HSE06 run on ordered ZnS0.25Te0.75 (Cm, No. 8), aluminum substitutional on zinc (site 4 of 4), 25% Al-doped finished: theoretical maximum gap around the Fermi energy = 1.188 eV, theoretical electronic gap between occupied and empty levels = 0.000 eV